{"formula": "Ba3Sn2", "sg": "P43212", "xc": "SevenNet-l3i5 (machine-learned potential)", "average volume per atom [Å³/atom]": 41}